Simulation summary

* FeNi7 [Fm-3m]: r2SCAN ΔEf -0.1 eV per atom
* orthorhombic Mg2HgSTe2 [Imm2]: r2SCAN ΔEf -0.8 eV per atom